First-principles data

Q: What does r2SCAN+rVV10 with HSE06 band edges give for ScNi$_{2}$(111) on a B$_{6}$O(0001) substrate (remark: this method failed a lab check: a barrier's change between two metals on one substrate)?
A: The electron barrier is 0.553 eV and the hole barrier is 2.25 eV.

Q: What does r2SCAN+rVV10 with HSE06 band edges give for NaAlF$_{4}$(010)/MgI$_{2}$(0001)?
A: The valence offset (film less substrate) is -3.20 eV and the conduction offset (film less substrate) is 1.96 eV.

Task: estimate the r2SCAN+rVV10 result for hexagonal GaN(10$\bar{1}$0) covered by CuTe(001).
Answer: shortest distance across 2.95 Å and interface dipole -0.682 eV

Q: What does HSE06 + SOC give for the InAs/In$_{0.8125}$Al$_{0.125}$Ga$_{0.0625}$As interface, (001) orientation, at the in-plane lattice constant of InP?
A: The electron barrier from the first layer into the second is 0.192 eV, the hole barrier from the first layer into the second is 0.125 eV, the theoretical first layer's gap is 0.319 eV and the theoretical second layer's gap is 0.635 eV.